crystal, symmetry, case, method, remark, result
α-cristobalite SiO2(101) with 4.9 NH2 per nm², -, "etch step (*O)3Si(NH2) + HF(g) → (*O)2SiF(NH2) + *OH (HF breaking the Si-O back bond), computational cell spanning 1.63 nm² in the surface plane", r2SCAN+rVV10, "the saddle covers only a later part of the step; the surface is metastable, as it has a lower form; so low a frequency is only rough", lower bound on the transition state's imaginary frequency 83 cm-1
the gas-phase dissociative ionization e⁻ + MgCp(SiMe3) → MgCp⁺ + SiMe3 + 2 e⁻, -, -, ωB97M-V//ωB97X-D3(BJ), not checked against measurements, thermochemical threshold energy at 0 K 9.03 eV
amorphous In-Ga-Zn oxide (In:Ga:Zn = 3:2:1), -, "O atom (bonded to 2 In, 1 Ga and 1 Zn; to 1 In, 1 Ga and 2 Zn without the defect; 3.52 Å from the defect) at interstitial H (charge -1; as a hydroxyl; nearest metals Ga at 2.4 Å, In at 2.8 Å, Zn at 2.9 Å, Zn at 3.0 Å and Ga at 3.6 Å)", LAK on r2SCAN geometries, "such values missed their lab check; a learned potential made the glass; it may ionize in a larger cell; metals trap two of the electrons, and in HSE06 such forms are almost never as stable as charge +1; includes a lasting rearrangement of the glass", quadrupole coupling C_Q of ¹⁷O -0.99 MHz
Pd, No. 225, "F bound to a monovacancy, F neighboring 12 Pd, incl. vacancy formation, μ_F from F2(g)", RPBE on rescaled r2SCAN geometries, "not checked against measurements; run without spin, though r2SCAN would give the crystal moments", solution energy (without zero-point energy) 0.17 eV; solution energy (with zero-point energy from r2SCAN) 0.16 eV
S-vacancy–2H complex near the interface of an amorphous HfO2 overlayer on monolayer MoS2, -, "z = 1.5 Å into the MoS2 monolayer, with z = 0 at interface 1", r2SCAN+rVV10, one site in one model; a nearby site is lower; a lower state of another sort isn't counted; a broken-symmetry spin state; its depth differs with its charge; not checked against measurements, binding energy (positive if bound) relative to 2 separate atoms of interstitial H 0.2 Å into the amorphous HfO2 (Fermi level at the CBM of monolayer MoS2) 0.07 eV
C-type O3Y2, -, "N incorporated on the O sublattice complexed with H at an interstitial site, charge +1, spin 1/2, about C1 symmetry, nucleus: Y with 5 O at 2.19 to 2.34 Å, 1 N at 2.40 Å and 1 H at 2.66 Å, 2.4 Å from the atom with the most spin", HSE06, this charge is never the stable one; the isotropic part lacks core polarization, principal ⁸⁹Y hyperfine value (smallest in size) 3.43 MHz; principal ⁸⁹Y hyperfine value (middle in size) 5.80 MHz; principal ⁸⁹Y hyperfine value (largest in size) 6.34 MHz
"Ti(OiPr)4 adsorbed on Si0.5Ge0.5(100)-(2×1), with one Cl on each dimer atom", -, "coverage 0.41 per nm², intact", r2SCAN+rVV10, "one random arrangement of the alloy; at best metastable, as a reacted form is lower in r2SCAN+rVV10", net Bader charge on the adsorbate 0.01 e; vacuum level shift on adsorption -0.29 eV
CHF3 on an otherwise clean Cu(100) surface, -, "undissociated, 0.99 molecules/nm²", r2SCAN+rVV10, this method missed its lab check, adsorption energy (negative if bound) -0.25 eV
N2H4 adsorbed on Ru(0001) precovered with 3.1 Me-amd per nm², -, "1.59 nm² cell, Me-amd: N,N'-dimethylacetamidinate", RPBE//rev-vdW-DF2, the same calculation in rev-vdW-DF2 missed its lab check on clean surfaces; the clean surface's cell may differ in width, change in adsorption energy from the clean surface (positive if weaker) 1.41 eV
P_In near the interface of pseudomorphic In0.5Ga0.5As on InP(001), -, "6.8-Å depth into InP relative to interface 1, bonded to 4 P atoms", HSE06, one site in one model; one charge is only metastable; this method missed its lab check, vertical level above valence band of In0.5Ga0.5As (charge +1 to 0) 0.81 eV; relaxation energy after the vertical transition (charge +1 to 0) 0.23 eV; vertical level above valence band of In0.5Ga0.5As (charge 0 to +1) 0.37 eV; relaxation energy after the vertical transition (charge 0 to +1) 0.22 eV; mass-weighted displacement ΔQ between the charge states (+1/0) 3.9 amu^½ Å
β-Ga2O3, -, "As at an interstitial site, +5 charge state, 1 × 10²⁰ defects per cm³, at 300 K within the relaxation time approximation, excluding scattering by free carriers", r2SCAN + T-matrix and Boltzmann transport, this method missed its lab check on dopants that give free carriers; the defect's scattering is probably a little low, phonon frequency (below which 50% of the heat is carried) 1.6 THz; phonon mean free path (below which 50% of the heat is carried) 130 nm
lone Ag adatom on biaxially stretched single-layer WS2 (3% tensile strain), -, -, rev-vdW-DF2, the same calculation in r2SCAN+rVV10 missed its lab check on barriers, hopping diffusion barrier in the easiest direction 0.057 eV